Calculated properties

Formula & System & Functional & Remark & log10 of the first-order rate constant in s⁻¹ for reaction of the adsorbed reactant at 25 °C & log10 of the first-order rate constant in s⁻¹ for reaction of the adsorbed reactant at 250 °C & log10 of the first-order rate constant in s⁻¹ for reaction of the adsorbed reactant at 600 °C \\
\hline
a-SiO2 surface, F surface density 4.1 nm⁻² & etch step (*O)SiF3 + Cl(g) → *O• + SiClF3(g) (Cl• breaking the last Si-O back bond, from the Si side; once the site has reacted with 2 HF), initial bond lengths at one Si site: Si–F 1.56, 1.57, 1.57 Å, Si–O 1.60 Å, cell area 1.45 nm² & transition-state theory on r2SCAN+rVV10 & this method missed its lab check on barriers; one patch of a glass that a learned potential made; one site of one small amorphous model; semilocal DFT tends to lower or remove radicals' barriers; the products lie above the transition state; the surface is metastable, as it has a lower form & -10.8 & -0.9 & 4.4 \\